Calculated properties

OFR2 run on MgCuSi [P4/nmm] finished: atomic volume = 15.4 Å3/atom
DFT-r2SCAN run on trigonal BaSi2 [P-3m1], at 2 GPa finished: near-Fermi-level density of states (DOS, window half-width ≈ 0.2 eV) = 0.306 states/eV per atom, Voigt–Reuss–Hill shear modulus = 44.81 GPa, isotropic Young's modulus in the Voigt–Reuss–Hill (VRH) scheme = 109.0 GPa, elastic stiffness constant C11 = 135.4 GPa, elastic stiffness constant C12 = 40.01 GPa, elastic stiffness constant C13 = 35.68 GPa
DFT-r2SCAN run on Mo6ZnSi [Pm-3] finished: ρ = 9.421 g/cm^3, mean distance to the closest neighbouring atom = 2.514 Å, a-axis length = 4.904 Å, mean Zn-site bond distance (CN = 12) = 2.744 Å
DFT-HSE06 run on Ta4BN [I-4m2] (remark: doubtful: it includes the strain energy of another functional's geometry) finished: formation energy from the elements = -0.60 eV per atom
DFT-PBEsol run on Pb2PtSeS2 [C2/c] finished: atomic volume = 22.8 Å3/atom
r²SCAN+rVV10 run on In3GaAsSb3 [R3m] finished: atomic volume = 31.5 Å3/atom
vdW-DF3-opt2 run on GeC2N4 [Pn-3m] (remark: without LO-TO splitting) finished: highest-frequency Γ mode without LO–TO splitting = 2431 cm-1
DFT-PBEsol run on CdHgZnTe3 [Pmm2] (remark: without LO-TO splitting) finished: highest-frequency Γ mode without LO–TO splitting = 182 cm-1
GLLB-SC run on cubic perovskite CsHgF3 [Pm-3m], -3.6% biaxial strain in the (111) plane (remark: doubtful) finished: directionally averaged hole effective mass (harmonic mean) = 0.867 m_e
DFT-r2SCAN run on TaW2Ru [C2/m] finished: formation energy from the elements = -0.02 eV per atom
DFT-HSE06 run on Al6PAs5 [P-4m2], at a pressure of 4 GPa finished: calculated band gap E_g = 1.96 eV
DFT-PBEsol run on LaCo2Ge2 [I4/mmm] finished: frequency of the lowest Γ-point optical mode (negative values denote imaginary frequencies) = 130.9 cm-1
optB88-vdW run on Ta4C3Si [Pmm2] finished: atomic volume = 13.0 Å3/atom
DFT-HSE06 run on LaPdIn2 [Cmcm] finished: calculated band gap E_g = 0.00 eV
DFT-r2SCAN run on Rb2HgSiSe4 [I-42m] finished: frequency of the lowest Γ-point optical mode (negative values denote imaginary frequencies) = 33.34 cm-1
DFT-r2SCAN run on Ag2TlBiCl6 [R3], under biaxial strain of +1% in the (0001) plane finished: ε(0) = 13.7
DFT-r2SCAN run on AgCuAu2 [Pmm2] finished: near-Fermi-level density of states (DOS, window half-width ≈ 0.2 eV) = 0.282 states/eV per atom, average v_F = 10.94 10⁵ m/s, free-carrier plasma energy averaged over all directions = 7.899 eV, direction-averaged resistivity scaling figure of merit (ρ_0λ) = 9.880 10⁻¹⁶ Ω m²
GW (G₀W₀@HSE06) run on SrB2SiS6 [P1] finished: calculated band gap E_g = 4.41 eV
rev-vdW-DF2 run on SrMg2Sn2 [I4/mmm] finished: atomic volume = 28.0 Å3/atom
PET-OMat-S (machine-learned potential) run on BeOsPb [I4mm] finished: Voigt–Reuss–Hill shear modulus = 68.20 GPa, isotropic Young's modulus in the Voigt–Reuss–Hill (VRH) scheme = 168.3 GPa, elastic stiffness constant C11 = 251.4 GPa, elastic stiffness constant C12 = 84.27 GPa, elastic stiffness constant C13 = 32.81 GPa, elastic stiffness constant C33 = 175.0 GPa
DFT-HSE06 run on Cu2SiO3 [Imm2] (remark: doubtful: it includes the strain energy of another functional's geometry) finished: formation energy from the elements = -1.48 eV per atom
HSE12s+SOC run on B19 TiPt [Pmma] finished: frequency of the lowest Γ-point optical mode (negative values denote imaginary frequencies) = 76.62 cm-1
PET-OMat-S (machine-learned potential) run on BaAgSn3 [I4mm], on the lattice of BaCuSn3 (remark: without LO-TO splitting) finished: highest-frequency Γ mode without LO–TO splitting = 183 cm-1
DFT-PBEsol run on Cs3AgTe [P63/m] finished: Voigt–Reuss–Hill shear modulus = 3.58 GPa, isotropic Young's modulus in the Voigt–Reuss–Hill (VRH) scheme = 9.81 GPa, elastic stiffness constant C11 = 14.54 GPa, elastic stiffness constant C12 = 9.95 GPa, elastic stiffness constant C13 = 10.42 GPa, elastic stiffness constant C33 = 26.07 GPa
HISS run on RhAl5 [P-62m] finished: atomic volume = 14.8 Å3/atom
DFT-PBEsol run on chalcopyrite-type ZnGeP2, under biaxial strain of -1.5% in the (001) plane finished: ε(0) = 13.7 [experiment: unstrained ZnGeP2 (chalcopyrite, I-42d): static permittivity 11.48]
r²SCAN+SOC run on Sr2PdCu [R3m], -1% biaxial strain in the (11-20) plane finished: atomic volume = 31.8 Å3/atom
DFT-HSE06 run on BaPdCdGa [R3m], in the unit cell of BaPdInGa finished: calculated band gap E_g = 0.00 eV
DFT-r2SCAN run on LaAuCu4 [F-43m] finished: formation energy from the elements = -0.26 eV per atom
rev-vdW-DF2 run on Ge2S3 [R-3m] finished: calculated band gap E_g = 0.00 eV
SevenNet-0 (machine-learned potential) run on CaVB4 [P6/mmm] finished: Voigt–Reuss–Hill shear modulus = 108.5 GPa, isotropic Young's modulus in the Voigt–Reuss–Hill (VRH) scheme = 277.4 GPa, elastic stiffness constant C11 = 393.3 GPa, elastic stiffness constant C12 = 123.8 GPa, elastic stiffness constant C13 = 136.1 GPa, elastic stiffness constant C33 = 311.6 GPa
HSEsol run on Y4SnN2S [P-6m2] finished: calculated band gap E_g = 0.00 eV